First-principles data

transition-state theory on optB88-vdW//r2SCAN+rVV10 gives the reaction MoOCl4 → MoOCl3* + Cl* at a full inhibitor layer of butylphosphonic acid (bound by BuPO3H2 → PC4H10O3* + ½ H2; 5.9 per nm²), less one molecule per cell, on Mo (110), bare (supercell area 1.54 nm², p_gas = 10 Pa) (remark: not checked against measurements; a product has no bond to the surface, and might desorb; each molecule is taken to wait as the bound ion; from a constrained structure, not a true saddle; the inhibitors move aside, over an unknown barrier; the reference layer relaxed to a lower form; the top may be a constrained point on the way into the layer; with estimated vibrations) a log10(k_rev/s⁻¹) at 400 °C of 2.5.
transition-state theory on rev-vdW-DF2//r2SCAN+rVV10 gives the reaction Mo(CO)6 → Mo(CO)5* + CO* at a full inhibitor layer of ethanethiol (bound by EtSH → C2H5S* + ½ H2; 6.1 per nm²), less one molecule per cell, on W (110), bare (supercell area 1.48 nm², p_gas = 10 Pa) (remark: not checked against measurements; from a constrained structure, not a true saddle; other bonds change too; the inhibitors move aside, over an unknown barrier; the top may be a constrained point on the way into the layer; with estimated vibrations) a log10(k_rev/s⁻¹) at 250 °C of -3.3.
transition-state theory on r2SCAN+rVV10 predicts that the reaction [C2H3O2]* + MoO2Cl2 → Cl* + [C2H3O2]MoO2Cl* at a full inhibitor layer of acetic acid (bound by AcOH → C2H3O2* + ½ H2; 7.6 per nm²), less one molecule per cell, on Ru (0001), bare (supercell area 1.57 nm², p_gas = 10 Pa) (remark: not checked against measurements; from a constrained structure, not a true saddle; the top may be a constrained point on the way into the layer; with estimated vibrations) has a log10(k_rev/s⁻¹) at 400 °C of 9.8.
transition-state theory on rev-vdW-DF2//r2SCAN+rVV10 predicts that the reaction [C6H6N]* + Zr(NMe2)4 → NMe2* + [C6H6N]Zr(NMe2)3* (Zr(NMe2)4 = tetrakis(dimethylamido)zirconium) at a full inhibitor layer of aniline (bound by aniline → C6H6N* + ½ H2; 4.5 per nm²), less one molecule per cell, on bare TiN(100) surface (supercell area 1.78 nm², p_gas = 10 Pa) (remark: not checked against measurements; a product has no bond to the surface, and might desorb; an unconfirmed saddle; other bonds change too; with estimated vibrations) has a log10(k_rev/s⁻¹) at 250 °C of 4.7.
transition-state theory on rev-vdW-DF2//r2SCAN+rVV10 predicts that the reaction O-H* + GaMe3 → O-GaMe2* + CH4 (GaMe3 = trimethylgallium) on amorphous Al₂O₃ surface with an OH density of 7.2 nm⁻² (supercell area 1.11 nm², p_gas = 10 Pa) (remark: this method missed its lab check on sticking probabilities; one patch of a glass that a learned potential made; the slab has a lower form) has a log10(k_rev/s⁻¹) at 250 °C of -3.3 and a decadic logarithm of the reaction probability per incident molecule at 250 °C of 0.0.
transition-state theory on ωB97M-V//r2SCAN+rVV10 predicts that the reaction [C5H9O2]* + HfCp(NMe2)3 → NMe2* + [C5H9O2]Hf(C5H5)(NMe2)2* (HfCp(NMe2)3 = (cyclopentadienyl)tris(dimethylamido)hafnium) at a full inhibitor layer of pivalic acid (bound by tBuCOOH + OH* → C5H9O2* + H2O; 3.3 per nm²), less one molecule per cell, on amorphous HfO2 with 6.7 OH per nm² (1.19 nm² cell, gas at 10 Pa) (remark: not checked against measurements; a product has no bond to the surface, and might desorb; an unconfirmed saddle; one patch of a glass that a learned potential made; with estimated vibrations) has a log10(k_rev/s⁻¹) at 250 °C of -2.5.
transition-state theory on optB88-vdW//r2SCAN+rVV10 gives the reaction [C2H3O2]* + Hf(MeCp)2Me(OMe) → Me* + [C2H3O2]Hf(MeCp)2(OMe)* (Hf(MeCp)2Me(OMe) = methoxo(methyl)bis(methylcyclopentadienyl)hafnium) at a full inhibitor layer of acetic acid (bound by AcOH → C2H3O2* + ½ H2; 6.7 per nm²) on Cu (111), bare (supercell area 1.48 nm², p_gas = 10 Pa) (remark: not checked against measurements; a higher saddle may lie on the way; a product has no bond to the surface, and might desorb; an unconfirmed saddle; with estimated vibrations) a log10(k_rev/s⁻¹) at 250 °C of -14.7.
transition-state theory on r2SCAN+rVV10 predicts that the reaction BuNH2 → C4H11N* (in which the surface's N-Si bond parts; BuNH2 = butylamine) on amorphous Si3N4 with 4.3 NH2 and 4.3 NH per nm² (1.16 nm² cell, gas at 10 Pa) (remark: this method missed its lab check on sticking probabilities; its edge-sharing tetrahedra may be unusually reactive; one patch of a glass that a learned potential made; other bonds change too; the slab has a lower form) has a log10(k_rev/s⁻¹) at 250 °C of -1.6.